Computed values

| formula | symmetry | system | method | result |
|---|---|---|---|---|
| AlB6N7 | Fmm2 | at 2 GPa | r2SCAN+D3(BJ) | atomic volume 9.0 Å³/atom |
| InAlB2N4 | P3m1, trigonal | - | HSEsol | calculated E_gap 1.99 eV |